{"formula": "YNi2Ge2", "sg": "I4/mmm", "xc": "RPA@r2SCAN", "E_form [eV atom⁻¹]": -0.70}
{"formula": "WRu₄Ag₃", "sg": "I4/mmm", "xc": "PBEsol", "E_form [eV atom⁻¹]": 0.52}
{"formula": "InB₃P₄", "sg": "P4̄m2", "xc": "r2SCAN", "E_form [eV atom⁻¹]": -0.18}
{"formula": "WTiS₄", "sg": "Cm", "xc": "rev-vdW-DF2", "E_form [eV atom⁻¹]": -1.09}
{"formula": "VW₃Se₆Te₂", "sg": "P6̄m2", "xc": "r2SCAN+D3(BJ)", "E_form [eV atom⁻¹]": -0.53}
{"formula": "Ir₃Cu₅", "sg": "P4mm", "xc": "MS-PBEl", "remark": "doubtful: it includes the strain energy of another functional's geometry", "E_form [eV atom⁻¹]": 0.15}
{"formula": "C34H24Se2", "sg": "C2/c", "xc": "LDA", "remark": "doubtful: it includes the strain energy of another functional's geometry", "E_form [eV atom⁻¹]": 0.06}
{"formula": "FeGaAl", "sg": "I4mm", "xc": "PET-OMat-S (machine-learned potential)", "E_form [eV atom⁻¹]": -0.21}
{"formula": "CdAl2GeO6", "sg": "P-3m1", "xc": "PBEsol+D3", "remark": "doubtful: it includes the strain energy of another functional's geometry", "E_form [eV atom⁻¹]": -2.09}
{"formula": "SnGeAs₄Te₈", "sg": "C2/m", "xc": "TM", "remark": "doubtful: it includes the strain energy of another functional's geometry", "E_form [eV atom⁻¹]": -0.05}
{"formula": "Ni2BrCl3", "sg": "P1", "case": "P1 order with 36% unlike pairs", "xc": "rVV10", "remark": "doubtful: it relaxed to a cell whose proportions differ from the given one's by over 8%", "E_form [eV atom⁻¹]": -0.63}
{"formula": "Ti₅In₄", "sg": "I4/mmm", "xc": "BEEF-vdW", "remark": "doubtful: it includes the strain energy of another functional's geometry", "E_form [eV atom⁻¹]": -0.04}